DFT results

Within r²SCAN+D4, monoclinic GaAl7C2O8 in Cm (remark: doubtful: it includes the strain energy of another functional's geometry) is found to have an enthalpy of mixing ΔH_mix from the Cmc21 end members Al4CO4 and Ga4CO4 of 1.383 meV/atom.

orthorhombic TaSi in Pnma (+1% uniaxial strain along [001], other dimensions held) was studied in HSE06 (remark: without LO-TO splitting), where its highest Γ-point phonon frequency equals 443 cm⁻¹.

tetragonal NiPtCo2Cu2 in P4/mmm (-1% biaxial strain in the (001) plane) was studied in r2SCAN, where its DOS within ~0.2 eV of E_F equals 0.701 states/eV per atom, its degree of spin polarisation around E_F equals -49.67 %, its maximum site-projected spin moment equals 2.037 μ_B, its total energy per atom referenced to zero strain equals 1.875 meV/atom and its average of the two in-plane principal stresses (tension taken as positive) equals -2.554 GPa.

SrCa3Te2S2 in Cmmm (-1.5% biaxial strain in the (001) plane) was studied in r²SCANh+SOC, where its calculated E_g equals 2.53 eV.

Within rVV10, monoclinic ZrTeS4 in P2/m (remark: without LO-TO splitting) is found to have a highest Γ-point phonon frequency of 302 cm⁻¹.

Within PBEsol, tetragonal SnAg2CoTe4 in I-42m (remark: not the ground state) is found to have a volume of 29.6 Å³/atom.

rhombohedral WTa2B6 in R-3m was studied in PBEsol, where its volume equals 8.9 Å³/atom.

monoclinic ZnMg3Se3Te in Pm was studied in evGW0@r²SCAN, where its calculated direct gap E_g,dir equals 3.597 eV.

monoclinic Cd4PbTeSe4 in Cm was studied in LDA, where its directional harmonic mean hole mass ⟨1/m_h*⟩⁻¹ equals 0.996 m_e and its enthalpy of mixing ΔH_mix from the Imm2 end members PbCd4Te5 and PbCd4Se5 equals -2.854 meV/atom.

orthorhombic Ga2IrSc in Cmcm was studied in HISS, where its volume equals 16.6 Å³/atom.

monoclinic AgLuSe2 in P2/m was studied in PET-OMat-S (machine-learned potential), where its G_VRH equals 19.19 GPa, its VRH-averaged elastic modulus E equals 50.91 GPa, its ν_H equals 0.326, its isotropic aggregate V_P equals 3.240 km s⁻¹, its speed of sound (shear waves, polycrystal) equals 1.646 km s⁻¹ and its Θ_D (elastic) equals 185.8 K.

monoclinic AuAsTe4 in C2/m (at 4.5 GPa) was studied in PBEsol, where its DOS within ~0.2 eV of E_F equals 0.442 states/eV per atom.

Within HISS, CsRbLa2O4 in P-6m2 is found to have a calculated direct gap E_g,dir of 5.146 eV.

rhombohedral Al2In5P7 in R3m was studied in HLE16, where its directional harmonic mean hole mass ⟨1/m_h*⟩⁻¹ equals 0.307 m_e.

Within HSE06, rocksalt gallium(III) nitride (+3% biaxial strain in the (110) plane) is found to have a calculated E_g of 1.33 eV. In experiments on unstrained GaN (2H, P63mc), the band gap is 3.4 eV.

Within r2SCAN, RhPtCu4 in P4/mmm is found to have a bulk resistivity at room temperature of 8.2 μΩ·cm.